cubic TiN (100)/cubic SnTe (100)
functional: r2SCAN+rVV10
remark: this method failed a lab check: work of separation
ideal work of separation: 0.704 J m⁻²

tetragonal RbAlF<sub>4</sub> (001)/monoclinic InTaO<sub>4</sub> (110), coincidence cell 2
functional: r2SCAN+rVV10
ideal work of separation: 0.304 J m⁻²
shortest interatomic distance across the interface: 2.71 Å
interface dipole (ID): -1.27 eV

R3c ZnSnO3(11-20) on F-43m GaN(110)
functional: r2SCAN+rVV10
ideal work of separation: 3.37 J m⁻²
shortest interatomic distance across the interface: 1.83 Å
interface dipole (ID): 0.612 eV

monoclinic HfTe<sub>3</sub> (001)/cubic TiN (100)
functional: r2SCAN+rVV10
ideal work of separation: 1.16 J m⁻²
shortest interatomic distance across the interface: 2.92 Å
work function of the film minus that of the substrate: 2.07 eV

trigonal La<sub>2</sub>O<sub>2</sub>S (0001)/paraelectric BaAl<sub>2</sub>O<sub>4</sub> (0001)
functional: r2SCAN+rVV10
ideal work of separation: 1.57 J m⁻²
shortest interatomic distance across the interface: 1.79 Å
interface dipole (ID): -0.108 eV

R-3m Bi(0001) on F-43m AgI(111)B
functional: r2SCAN+rVV10
remark: this method failed a lab check: work of separation
ideal work of separation: 0.365 J m⁻²

cubic ScSe (100)/NaCl-type HoS (100)
functional: r2SCAN+rVV10
ideal work of separation: 1.44 J m⁻²
shortest interatomic distance across the interface: 2.60 Å
work function of the film minus that of the substrate: 0.569 eV

rhombohedral Sb (0001)/γ′-Cu<sub>3</sub>Al (001)
functional: r2SCAN+rVV10
ideal work of separation: 1.10 J m⁻²
shortest interatomic distance across the interface: 2.59 Å
work function of the film minus that of the substrate: -0.553 eV

cubic BAs (111)B/fluorite-type HgF<sub>2</sub> (111)
functional: r2SCAN+rVV10
ideal work of separation: 2.65 J m⁻²
shortest interatomic distance across the interface: 1.32 Å
interface dipole (ID): -1.34 eV

cubic CoSi<sub>2</sub> (111)/hexagonal WC (11-20)
functional: r2SCAN+rVV10
ideal work of separation: 3.64 J m⁻²
shortest interatomic distance across the interface: 1.85 Å
work function of the film minus that of the substrate: 0.417 eV

Mo (110) on N-terminated ε-Fe2N-type Ta<sub>2</sub>N (−12−11)
functional: r2SCAN+rVV10
ideal work of separation: 4.27 J m⁻²
work of adhesion (capped at twice the metal surface energy): 4.27 J m⁻²
equilibrium contact angle: 74.5 deg
separation between the metal and substrate slabs: 1.48 Å

cubic GaP (111)B/rhombohedral Sb<sub>2</sub>Te<sub>3</sub> (0001), coincidence cell 2
functional: r2SCAN+rVV10
ideal work of separation: 0.448 J m⁻²
shortest interatomic distance across the interface: 2.65 Å
interface dipole (ID): 0.466 eV

Pa-3 PdAs2(100) on Pnma AlO2H(100)
functional: r2SCAN+rVV10
remark: this method failed a lab check: work of separation
ideal work of separation: 0.366 J m⁻²

monazite-type LaVO<sub>4</sub> (001)/orthorhombic CaH<sub>2</sub> (100)
functional: r2SCAN+rVV10
ideal work of separation: 1.07 J m⁻²
shortest interatomic distance across the interface: 2.26 Å
interface dipole (ID): 0.00102 eV

β-Mg<sub>2</sub>V<sub>2</sub>O<sub>7</sub> (010)/cubic C (100)
functional: r2SCAN+rVV10
ideal work of separation: 1.07 J m⁻²
shortest interatomic distance across the interface: 1.42 Å
interface dipole (ID): -0.547 eV

hexagonal Mg (10-10)/β-FeSi<sub>2</sub> (110)
functional: r2SCAN+rVV10
remark: this method failed a lab check: work of separation
ideal work of separation: 2.03 J m⁻²

trigonal ZrS<sub>2</sub> (0001)/tetragonal CuGaS<sub>2</sub> (101)
functional: r2SCAN+rVV10
ideal work of separation: 0.308 J m⁻²
shortest interatomic distance across the interface: 2.26 Å
interface dipole (ID): 0.191 eV

rhombohedral KHoS<sub>2</sub> (0001)/rhombohedral Al<sub>2</sub>O<sub>3</sub> (0001)
functional: r2SCAN+rVV10
ideal work of separation: 0.718 J m⁻²
shortest interatomic distance across the interface: 2.49 Å
interface dipole (ID): -2.37 eV

cubic GaAs (110)/hexagonal Si<sub>3</sub>N<sub>4</sub> (10-10), coincidence cell 2
functional: r2SCAN+rVV10
ideal work of separation: 1.62 J m⁻²
shortest interatomic distance across the interface: 1.92 Å
interface dipole (ID): -1.29 eV

monoclinic As<sub>2</sub>Te<sub>3</sub> (100)/orthorhombic FeP<sub>2</sub> (010)
functional: r2SCAN+rVV10
ideal work of separation: 0.587 J m⁻²
shortest interatomic distance across the interface: 2.63 Å
interface dipole (ID): -0.607 eV

perovskite PrScO<sub>3</sub> (101)/cubic SrTiO<sub>3</sub> (100), coincidence cell 3
functional: r2SCAN+rVV10
ideal work of separation: 2.80 J m⁻²
shortest interatomic distance across the interface: 1.87 Å
interface dipole (ID): -0.831 eV

Fm-3m SrSe(100) on P4mm BaTiO3(100)
functional: r2SCAN+rVV10
ideal work of separation: 0.708 J m⁻²
shortest interatomic distance across the interface: 2.47 Å
interface dipole (ID): -0.483 eV

monoclinic ScAl<sub>3</sub>N<sub>4</sub> (010) [wurtzite (11-20)]/ferroelectric orthorhombic ZrO<sub>2</sub> (210)
functional: r2SCAN+rVV10
ideal work of separation: 1.92 J m⁻²
shortest interatomic distance across the interface: 1.80 Å
interface dipole (ID): -0.0198 eV

I4/mmm TiAl3(112) on Pnma Ni3B(011)
functional: r2SCAN+rVV10
ideal work of separation: 4.37 J m⁻²
shortest interatomic distance across the interface: 2.28 Å
work function of the film minus that of the substrate: -0.654 eV

cubic CdTe (110)/trigonal CdAs<sub>2</sub>O<sub>6</sub> (10-10), coincidence cell 3
functional: r2SCAN+rVV10
ideal work of separation: 0.435 J m⁻²
shortest interatomic distance across the interface: 1.93 Å
interface dipole (ID): -1.52 eV

sulvanite-type Cu<sub>3</sub>VSe<sub>4</sub> (110)/rhombohedral MoS<sub>2</sub> (0001)
functional: r2SCAN+rVV10
ideal work of separation: 0.431 J m⁻²
shortest interatomic distance across the interface: 2.19 Å
interface dipole (ID): 0.0711 eV

trigonal AgScSe<sub>2</sub> (10-10)/hexagonal WSe<sub>2</sub> (0001)
functional: r2SCAN+rVV10
ideal work of separation: 0.253 J m⁻²
shortest interatomic distance across the interface: 3.44 Å
interface dipole (ID): 0.0446 eV

hexagonal AuSn (0001)/fcc Pt (111)
functional: r2SCAN+rVV10
ideal work of separation: 2.85 J m⁻²
shortest interatomic distance across the interface: 2.68 Å
work function of the film minus that of the substrate: -1.45 eV

fcc Pt (100)/cubic KNiF<sub>3</sub> (100)
functional: r2SCAN+rVV10
remark: this method failed a lab check: work of separation
ideal work of separation: 1.01 J m⁻²

hexagonal TaB<sub>2</sub> (10-12)/chalcopyrite-type CuPN<sub>2</sub> (101)
functional: r2SCAN+rVV10
remark: this method failed a lab check: work of separation
ideal work of separation: 3.53 J m⁻²

Cr (110) on TiO<sub>2</sub> (110) (brookite type)
functional: r2SCAN+rVV10
remark: this method failed a lab check: a work of adhesion's change between two substrates
ideal work of separation: 1.98 J m⁻²
work of adhesion (capped at twice the metal surface energy): 1.98 J m⁻²
equilibrium contact angle: 112 deg

NaCl-type NdTe (100)/cubic ZrN (100)
functional: r2SCAN+rVV10
ideal work of separation: 1.26 J m⁻²
shortest interatomic distance across the interface: 2.69 Å
work function of the film minus that of the substrate: 0.835 eV